First-principles data

C4 N5 S3 (P-1, No. 2), -2% axial strain in the [010] direction by r2SCAN+D3(BJ) → largest S–ligand distance in the first coordination shell 1.726 Å
Nb3 S8 Ta1 (Imm2, No. 44), P = 1.5 GPa by r2SCAN+D3(BJ) → largest S–ligand distance in the first coordination shell 2.483 Å, relative change in volume ΔV/V_0 -3.179 %
Pt8SeS7 (P1), +1.6% uniaxial strain along [010] by HSE06 → largest S–ligand distance in the first coordination shell 2.379 Å, average lateral strain -0.531 %
S1 Te5 Zr4 (C2/m, No. 12), -1.5% equibiaxial strain in (010) by r2SCAN → largest S–ligand distance in the first coordination shell 2.588 Å, perpendicular strain ε_⊥ along the (010) normal 0.798 %
O1 S8 (Pca2_1, No. 29), P = 2 GPa by r2SCAN+D3(BJ) → largest S–ligand distance in the first coordination shell 2.212 Å, relative change in volume ΔV/V_0 -10.98 %
C18H12CuS12 (P-1, No. 2), +0.75% equibiaxial strain in (010) by r2SCAN+D3(BJ) → largest S–ligand distance in the first coordination shell 1.743 Å, perpendicular strain ε_⊥ along the (010) normal -0.488 %
Ba1 Bi1 Cu1 S3 (P2_1/m, No. 11), -0.75% axial strain in the [010] direction by r2SCAN → largest S–ligand distance in the first coordination shell 3.200 Å, average lateral strain 0.215 %
S4 Se4 Ta1 W3 (Imm2, No. 44), -1.6% equibiaxial strain in (010) by r2SCAN+D3(BJ) → largest S–ligand distance in the first coordination shell 2.420 Å, perpendicular strain ε_⊥ along the (010) normal 0.588 %
Ba2 Ca1 Nb1 S6 (C2/m, No. 12), P = 1 GPa by r2SCAN → largest S–ligand distance in the first coordination shell 2.721 Å, relative change in volume ΔV/V_0 -1.887 %
Y4SnSbS2 (P2/m), -2.4% biaxial strain in the (010) plane by r2SCAN → largest S–ligand distance in the first coordination shell 2.893 Å, perpendicular strain ε_⊥ along the (010) normal 1.867 %
alpha-AgSbS2 (C2/c, No. 15), +1.2% equibiaxial strain in (100) by r2SCAN → largest S–ligand distance in the first coordination shell 2.636 Å, perpendicular strain ε_⊥ along the (100) normal -1.052 %
Te2O2SeS (Pm) by HSE06+D3 → largest S–ligand distance in the first coordination shell 2.487 Å
S4 Sb1 Sr1 (P-1, No. 2), +1.5% equibiaxial strain in (001) by r2SCAN → largest S–ligand distance in the first coordination shell 2.908 Å, perpendicular strain ε_⊥ along the (001) normal -1.031 %
C16H6S6 (C2/c), at 1.5 GPa by r2SCAN+D3(BJ) → largest S–ligand distance in the first coordination shell 1.744 Å, relative change in volume ΔV/V_0 -7.894 %